crystal  space group  system  theory  ΔE$_{f}$ (q = -1, E$_{F}$ = E$_{VBM}$) at a hydrostatic volume change ΔV/V$_{0}$ = -1.5% [meV]  ΔE$_{f}$ (q = -1, E$_{F}$ = E$_{VBM}$) at a hydrostatic volume change ΔV/V$_{0}$ = +1.5% [meV]  change in defect formation energy at -1% strain under uniaxial stress along [110] for charge state -1, most favorable orientation, Fermi level at the VBM [meV]  change in defect formation energy at +1% strain under uniaxial stress along [110] for charge state -1, most favorable orientation, Fermi level at the VBM [meV]
diamond cubic elemental silicon  Fd$\bar{3}$m  Sn-C pair ($\mathrm{Sn_{Si}}$–$\mathrm{C_{i}}$), ground-state configuration in each charge state  HSE06  166  -164  -146  -163